At the SevenNet-l3i5+D3(BJ) (machine-learned potential) level, Y3AlO6 (R3) shows a G_VRH of 65.49 GPa, a Young's modulus E in the Hill approximation of 170.8 GPa, a C11 of 282.1 GPa, a C12 of 142.8 GPa, a C13 of 92.88 GPa and a C33 of 163.1 GPa.
At the PBE0 level, Rb5PBr2 (P4/mmm) shows a calculated direct band gap of 1.735 eV.